When an O vacancy with 2 added F atoms near the amorphous Al$_{2}$O$_{3}$/bixbyite In$_{2}$O$_{3}$(001) interface (1.9 Å into the a-Al$_{2}$O$_{3}$ from interface 1) is calculated with HSE (remark: one site in one model; shallow levels aren't counted), the q (stable for all E$_{F}$ in the bixbyite In$_{2}$O$_{3}$ gap) is 0.00 e.